Simulation summary

| Compound | Case | Theory | Remark | Segregation energy from the fifth atomic layer to the top atomic layer (a threefold site) (negative if favourable) [eV] | Segregation energy from the fifth atomic layer to the third atomic layer (negative if favourable) [eV] |
|---|---|---|---|---|---|
| GaN(0001) surface with hydrogen adatoms | neutral Mg atom on Ga's site, 0.75 ML H coverage, 1.05 nm² surface cell | rev-vdW-DF2//r²SCAN+rVV10 | r2SCAN+rVV10 missed its lab check; the polar slab has an unscreened field | -0.32 | 0.00 |